Simulation summary

3C-carborundum, point defect Se<sub>C</sub>, +1 charge state with 1 unpaired e⁻ by PBEsol (partly with r²SCAN force constants) + T-matrix (remark: not checked against measurements; the defect's scattering is probably a little low; a weak resonance can come from the cell's size; leaves out scattering by the defect's spin or reorientation) -> phonon frequency at the scattering resonance 4.8 THz